DFT results

ordered FrKBr1.5Cl0.5 (space group Pm, monoclinic) / r²SCAN / density 3.946 g/cm³ / mean distance to the nearest neighbour 3.374 Å / lattice constant a 8.438 Å / lattice constant b 4.869 Å / lattice constant c 8.658 Å / β of the conventional cell 108.9 °
ordered Al0.25Ga0.75P0.5Sb0.5 (space group Pm, monoclinic) / HSE / density 4.605 g/cm³ / mean distance to the nearest neighbour 2.447 Å / lattice constant a 6.737 Å / lattice constant b 4.090 Å / lattice constant c 7.089 Å / β of the conventional cell 90.07 °
W2NbSb (space group P42/mmc) / r²SCAN / density 14.12 g/cm³ / mean distance to the nearest neighbour 2.642 Å / lattice constant a 5.158 Å / lattice constant c 5.149 Å / mean distance from the W site to its 14 nearest neighbours 2.994 Å
ZrPd2Cd (space group Fm-3m) / r²SCAN / density 9.798 g/cm³ / mean distance to the nearest neighbour 2.841 Å / lattice constant a 6.560 Å / mean distance from the Cd site to its 8 nearest neighbours 2.841 Å